Calculated properties

Q: What does r2SCAN on r2SCAN+rVV10 geometries give for a free film of body-centred tetragonal (P42/mnm) AlN (bare, from bulk and surface energies alone) (remark: the same calculation in r2SCAN+rVV10 missed its lab check)?
A: The thickness below which it is more stable than the wurtzite (P63mc) phase (at that phase's density) is 2.8 nm.